First-principles data

* Zr<sub>7</sub>C<sub>3</sub>N<sub>4</sub> (C2/m), under biaxial strain of -0.8% in the (001) plane: DFT (PBEsol) density of states within about 0.4 eV of the Fermi level 0.266 states/eV per atom
* ordered Ga<sub>1.5</sub>Al<sub>0.5</sub>NAs (Cm): DFT (PBEsol) density of states within about 0.2 eV of the Fermi level 0.056 states/eV per atom
* GeSi2O6 (C222), -0.8% uniaxial strain along [001]: DFT (PBE) (remark: doubtful: the differences between the cells may be largely numerical noise or rounding) electron effective mass 0.54 m_e
* copper(II) selenide (P4/nmm), under biaxial strain of +2.4% in the (001) plane: PBE+D3 computed band gap 0.0 eV